Calculated properties

r2SCAN+rVV10 run on Cs2RbAg3P2 (R-3m) finished: energy offset between the first and second valence bands = 0.04 eV
DFT (r2SCAN) run on BaY2PtO5 (P4/mbm) finished: energy offset between the first and second valence bands = 0.00 eV